{"compound": "PaRb4F10", "space_group": "C2/m", "method": "DFT-r2SCAN", "volume per atom [Å³ per atom]": 20}
{"compound": "TcKBr6Cl", "space_group": "P1", "method": "r2SCAN+rVV10", "formation energy per atom [eV/atom]": -0.8}
{"compound": "PuLi2Na3O6", "space_group": "C2/m", "method": "r2SCAN+U", "convex hull distance ΔE_hull [meV/atom]": 8, "mass density [g/cc]": 5.20}
{"compound": "InAuAg3", "space_group": "Pnma", "method": "DFT-r2SCAN", "ω_p [eV]": 6.42, "root mean square (RMS) electron velocity on the Fermi surface [×10⁵ m/s]": 9.75, "ρ·λ [×10⁻¹⁶ Ω m²]": 12.2, "minimum unscreened plasma frequency [eV]": 5.27, "highest plasma frequency ω_p in any direction [eV]": 7.31, "ρ_0λ along the best axis [×10⁻¹⁶ Ω m²]": 9.83}
{"compound": "Ru5Si3", "space_group": "Cm", "method": "DFT-r2SCAN", "number of 4d electrons per ruthenium atom in filled states": 7.4, "ruthenium 4d band centre (filled states only, Fermi level at zero) [eV]": -3.05, "number of 3p electrons per silicon atom in filled states": 2.6, "silicon 3p band centre (filled states only, Fermi level at zero) [eV]": -4.86}
{"compound": "Al2In5Zr4", "space_group": "P2/m", "method": "DFT-r2SCAN", "ρλ along the worst axis [×10⁻¹⁶ Ω m²]": 48.6, "transport spin polarization [%]": 2}
{"compound": "Ga2La3Ge4", "space_group": "C2/m", "method": "DFT-r2SCAN", "ρλ along the worst axis [×10⁻¹⁶ Ω m²]": 30.9}
{"compound": "NpCu2K2Te4", "space_group": "C2/m", "method": "r2SCAN+rVV10", "Cu NQCC (absolute value) [MHz]": 6.23, "Cu NQR frequency ν_NQR (highest line) [MHz]": 3.42}
{"compound": "MgY2LaO", "space_group": "P4/mmm", "method": "DFT-r2SCAN", "Im ε_inter at ħω = 3 eV": 7.2, "Im ε_inter at ħω = 5 eV": 3.4}
{"compound": "OsHgNaO4", "space_group": "Cmcm", "method": "r2SCAN+rVV10", "valence-band separation E_v1 − E_v2 within the VBM spin channel [eV]": 0.00}
{"compound": "TaTi2Mg3N6", "space_group": "C2/m", "method": "DFT-r2SCAN", "stiffness matrix element C44 [GPa]": 154, "stiffness matrix element C55 [GPa]": 190, "stiffness matrix element C66 [GPa]": 178, "stiffness matrix element C15 [GPa]": -2.7, "stiffness matrix element C25 [GPa]": 11.4, "stiffness matrix element C35 [GPa]": 29.7}
{"compound": "PtIr3B3", "space_group": "R-3", "method": "DFT-r2SCAN", "density of states at the Fermi level with spin-orbit coupling [per eV per atom]": 0.26, "SOC-corrected cohesive energy [eV/atom]": 6.28}